Calculated properties

* Rh2BaP2 (I4/mmm, tetragonal): r²SCAN electronic part of the thermal expansion 0.5 ppm/°C